Computed values

r2SCAN+rVV10 gives the reaction CH3(g) + H* → CH4(g) (abstraction by a radical) at a surface Si atom on H-covered (11-20) face of 4H-SiC (1.07 nm² surface cell) a ΔE_ZPE of the intrinsic activation barrier (adsorbed state → TS) of -0.02 eV, a ZPE correction to the apparent activation barrier, measured from the separated reactants of 0.01 eV, a ZPE shift of the initial-state adsorption energy (before reaction) of 0.04 eV and a ZPE correction to the reaction energy, separated reactants → separated products of 0.16 eV.

r2SCAN+rVV10 gives the reaction Cl* + H* → HCl(g) (recombinative desorption) at the two atoms of one dimer (Ge-Cl and Ge-H) on otherwise adsorbate-free Ge(001)-(2×1) (2.56 nm² surface cell) a zero-point correction to the activation barrier of -0.06 eV and a zero-point energy correction to the reaction energy to the separated products of -0.06 eV.

r2SCAN+rVV10 predicts that the reaction Sb (adatom) + Ge (top layer) → Sb (top layer) + Ge (adatom) (an adatom's exchange into the top layer) on clean Si(001)-(2×1) with its surface layer replaced by Ge (2.36 nm² surface cell) has a zero-point correction to the activation barrier of -0.02 eV and a ΔZPE of reaction of 0.00 eV.

r2SCAN+rVV10 predicts that the reaction O-HfI3* + H2O → O-HfI2(OH)* + HI (co-reactant's ligand exchange; following O-H* + HfI4 → O-HfI3* + HI; the grafted Hf is bonded to one O and one OH of the surface) on α-cristobalite SiO₂(101) with 4.9 single Si-OH groups per nm² (1.63 nm² surface cell) has a ΔE_ZPE of the intrinsic activation barrier (adsorbed state → TS) of -0.20 eV, a ZPE correction to the apparent activation barrier, measured from the separated reactants of -0.09 eV, a ZPE shift of the initial-state adsorption energy (before reaction) of 0.11 eV and a ZPE correction to the reaction energy, separated reactants → separated products of -0.08 eV.

r2SCAN+rVV10 predicts that the reaction ZnEt* → Zn* + Et* (further dissociation; following ZnEt2 → ZnEt* + Et*; the grafted Zn is bonded to three Ir of the surface) on bare Ir(111) facet (1.02 nm² surface cell) has a zero-point correction to the activation barrier of -0.02 eV and a ΔZPE of reaction of 0.00 eV.

r2SCAN+rVV10 predicts that the reaction Me* + H* → CH4 (ligand's removal by adsorbed hydrogen; following CH4 → Me* + H*) on bare Rh(111) facet (0.99 nm² surface cell) (remark: r2SCAN+rVV10's magnetism here may be an artefact; the reference surface isn't in its lowest form) has a zero-point correction to the activation barrier of 0.00 eV and a zero-point energy correction to the reaction energy to the separated products of 0.12 eV.

r2SCAN+rVV10 gives the reaction AsH2C(CH3)3(g) → AsHC(CH3)3* + H* (dissociative adsorption; AsHC(CH3)3 goes to the In atom and H to the P atom) at two top atoms that surface each other across a trough (bare In and bare P) on clean (110) InP (1.47 nm² supercell) a ΔZPE‡ relative to the adsorbed pre-reaction complex of -0.10 eV, a ZPE(TS) − ZPE(separated reactants) of -0.09 eV, a ZPE(adsorbed pre-reaction complex) − ZPE(separated reactants) of 0.01 eV and a zero-point correction to the reaction energy (from the separated reactants to the product) of 0.00 eV.

r2SCAN+rVV10 predicts that the etch step (*O)2(*SiH)SiF + HF(g) → (*O)(*SiH)SiF2 + *OH (HF breaking the Si-O back bond; O inserted in two of its back bonds) on H/Si(100)-(2×1) with H-Si-Si-H dimers (1.18 nm² surface cell) has a vibrational zero-point correction to ΔE‡ with respect to the pre-reaction adsorption complex of -0.07 eV, a change in zero-point energy from the separated reactants to the transition state of 0.00 eV, a zero-point energy term in the adsorption energy of the pre-reaction complex of 0.07 eV and a change in zero-point energy from the separated reactants to the product of 0.10 eV.

r2SCAN+rVV10 gives the reaction CH3* + H* → CH4(g) (recombinative desorption) at two neighbouring top atoms (Ge-CH3 and Ge-H) on hydrogen-passivated silicon (111) surface outside the reaction site (1.15 nm² surface cell) a zero-point correction to the activation barrier of -0.11 eV.

r2SCAN+rVV10 predicts that the ligand transfer F* + Al(CH3)3 → CH3* + AlF(CH3)2, which hands CH3 to a top Ga atom (originally bonded to 3 F and 2 O; already with 2 CH3 in place of as many F; already 2.8 Å from its original site) on (010) surface of fluorinated β-Ga₂O₃, 11.6 F atoms/nm² (1.37 nm² surface cell) (remark: the surface is metastable, as it has a lower form) has a change in zero-point energy from the adsorbed state to the transition state of -0.03 eV, a zero-point vibrational energy correction to the TS energy, with separated reactants as the zero of energy of 0.02 eV and a zero-point energy change upon adsorption prior to reaction of 0.05 eV.

r2SCAN+rVV10 gives the etch step *Ti + *OH + HF(g) → *Ti-F + H2O(g) (HF turning OH into H2O) on TiN(111), with a full layer of O in the places of the next N, and H on one O in three (0.93 nm² surface cell) a change in zero-point energy from the adsorbed state to the transition state of 0.00 eV, a zero-point vibrational energy correction to the TS energy, with separated reactants as the zero of energy of 0.08 eV, a zero-point energy change upon adsorption prior to reaction of 0.08 eV and a ZPE correction to the reaction energy (separated reactants → separated products) of 0.01 eV.

r2SCAN+rVV10 gives the reaction H2(g) → H* + H* (dissociative adsorption; H goes to the Al rest atom and H to the Al adatom) at an adatom and the nearest rest atom (bare Al and bare Al) on AlN(0001)-2x2 (clean, with Al adatoms) (1.00 nm² supercell) a ΔZPE‡ relative to the adsorbed pre-reaction complex of -0.09 eV, a ZPE(TS) − ZPE(separated reactants) of 0.04 eV, a ZPE(adsorbed pre-reaction complex) − ZPE(separated reactants) of 0.13 eV and a zero-point correction to the reaction energy (from the separated reactants to the product) of 0.14 eV.

r2SCAN+rVV10 predicts that the reaction O-AlCl2* + H2O → O-AlCl(OH)* + HCl (co-reactant's ligand exchange; following O-H* + AlCl3 → O-AlCl2* + HCl; the grafted Al is bonded to one O and one OH of the surface) on amorphous InGaZnO4 with 6.9 OH per nm² (1.16 nm² cell) (remark: one patch of a glass that a learned potential made) has a ΔE_ZPE of the intrinsic activation barrier (adsorbed state → TS) of -0.06 eV, a ZPE correction to the apparent activation barrier, measured from the separated reactants of 0.05 eV, a ZPE shift of the initial-state adsorption energy (before reaction) of 0.12 eV and a ZPE correction to the reaction energy, separated reactants → separated products of -0.07 eV.

r2SCAN+rVV10 predicts that the reaction N-Hf(NMe2)3* + N2H4 → N-Hf(NMe2)2(NHNH2)* + HNMe2 (co-reactant's ligand exchange; following N-H* + Hf(NMe2)4 → N-Hf(NMe2)3* + HNMe2; the grafted Hf is bonded to one NH and one NH2 of the surface) on β-Si₃N₄(0001) bearing 6.0 NH₂ groups and 6.0 NH groups per nm² (1.50 nm² surface cell) has a ΔE_ZPE of the intrinsic activation barrier (adsorbed state → TS) of -0.14 eV, a ZPE correction to the apparent activation barrier, measured from the separated reactants of -0.11 eV, a ZPE shift of the initial-state adsorption energy (before reaction) of 0.04 eV and a ZPE correction to the reaction energy, separated reactants → separated products of 0.02 eV.

r2SCAN+rVV10 predicts that the ligand transfer F* + SiCl3(CH3) → Cl* + SiFCl2(CH3), which hands Cl to a top Al atom (originally bonded to 3 O and 3 F) on surface-fluorinated α-Al₂O₃(0001), 15.3 F nm⁻² (1.37 nm² surface cell) has a change in zero-point energy from the adsorbed state to the transition state of -0.01 eV, a zero-point vibrational energy correction to the TS energy, with separated reactants as the zero of energy of 0.00 eV and a zero-point energy change upon adsorption prior to reaction of 0.01 eV.

r2SCAN+rVV10 predicts that the reaction Ga(CH3)3(g) → Ga(CH3)2* + CH3* (dissociative adsorption; Ga(CH3)2 goes to the N atom and CH3 to the Ga atom) at two top atoms that surface each other across a trough (bare Ga and bare N) on clean GaN (10-10) facet (1.32 nm² surface cell) has a ΔE_ZPE of the intrinsic activation barrier (adsorbed state → TS) of -0.01 eV, a ZPE correction to the apparent activation barrier, measured from the separated reactants of 0.01 eV, a ZPE shift of the initial-state adsorption energy (before reaction) of 0.02 eV and a zero-point vibrational energy (ZPVE) correction to the reaction energy of the product relative to the separated reactants of 0.02 eV.

r2SCAN+rVV10 predicts that the reaction SiH2Cl2(g) → SiHCl2* + H* (dissociative adsorption) at the two atoms of one dimer (bare Si and bare Si) on clean Si₀.₂₅Ge₀.₇₅(001)-(2×1) with a_in-plane = a_Si (ε = −3.0%) (2.36 nm² surface cell) (remark: one random arrangement of the alloy) has a ΔE_ZPE of the intrinsic activation barrier (adsorbed state → TS) of -0.01 eV, a ZPE correction to the apparent activation barrier, measured from the separated reactants of -0.01 eV, a ZPE shift of the initial-state adsorption energy (before reaction) of 0.00 eV and a zero-point vibrational energy (ZPVE) correction to the reaction energy of the product relative to the separated reactants of 0.02 eV.

r2SCAN+rVV10 predicts that the etch step *Mo + *Cl → MoCl(g) (the Mo is an adatom, and takes Cl from the terrace) on Mo(110) with 0.9×10¹⁴ Cl/cm² on its terrace (1.12 nm² surface cell) has a zero-point correction to the activation barrier of -0.01 eV.

r2SCAN+rVV10 gives the etch step *WF5 + *F → WF6(g) (the W is an adatom, and takes F from the terrace) on W(110) with 8.0 F per nm² on its terrace (1.13 nm² cell) a zero-point correction to the activation barrier of 0.00 eV and a zero-point correction to the reaction energy to the separated products of 0.01 eV.

r2SCAN+rVV10 predicts that the reaction SiH3CH3(g) → SiH2CH3* + H* (dissociative adsorption; SiH2CH3 goes to the Ga atom and H to the Ge atom) at the two atoms of one dimer (bare Ge and bare Ga) on clean Ge(001)-(2×1) (2.56 nm² surface cell) has a ΔE_ZPE of the intrinsic activation barrier (adsorbed state → TS) of -0.04 eV, a ZPE correction to the apparent activation barrier, measured from the separated reactants of -0.02 eV and a ZPE shift of the initial-state adsorption energy (before reaction) of 0.02 eV.

r2SCAN+rVV10 gives the reaction PH3(g) → PH2* + H* (dissociative adsorption) at the two atoms of one dimer (bare Si and bare Si) on clean (2×1)-reconstructed Si₀.₇₅Ge₀.₂₅(001) (2.41 nm² surface cell) (remark: one random arrangement of the alloy) a ΔE_ZPE of the intrinsic activation barrier (adsorbed state → TS) of -0.10 eV, a ZPE correction to the apparent activation barrier, measured from the separated reactants of 0.00 eV, a ZPE shift of the initial-state adsorption energy (before reaction) of 0.09 eV and a zero-point vibrational energy (ZPVE) correction to the reaction energy of the product relative to the separated reactants of 0.06 eV.

r2SCAN+rVV10 gives the ligand transfer F* + Al(CH3)3 → CH3* + AlF(CH3)2, which hands CH3 to a top Hf atom (originally bonded to 6 F) on amorphous HfF4 (1.39 nm² cell) (remark: one site of one small amorphous model) a change in zero-point energy from the adsorbed state to the transition state of -0.02 eV, a zero-point vibrational energy correction to the TS energy, with separated reactants as the zero of energy of 0.09 eV, a zero-point energy change upon adsorption prior to reaction of 0.11 eV and a ZPE correction to the reaction energy (separated reactants → separated products) of -0.01 eV.

r2SCAN+rVV10 gives the ligand transfer F* + Sn(acac)2 → acac* + SnF(acac), which hands acac to a top Zr atom (originally bonded to 6 F) on beta-ZrF₄ (100) (1.54 nm² surface cell) a change in zero-point energy from the adsorbed state to the transition state of -0.01 eV, a zero-point vibrational energy correction to the TS energy, with separated reactants as the zero of energy of 0.00 eV, a zero-point energy change upon adsorption prior to reaction of 0.01 eV and a ZPE correction to the reaction energy (separated reactants → separated products) of 0.01 eV.

r2SCAN+rVV10 predicts that the etch step *ReO3 + *Cl → ReO3Cl(g) (the Re is an adatom, and takes Cl from the terrace) on Re(0001) with 3.8×10¹⁴ Cl/cm² on its terrace (1.05 nm² surface cell) (remark: other bonds change too) has a zero-point correction to the activation barrier of -0.04 eV and a zero-point correction to the reaction energy to the separated products of -0.01 eV.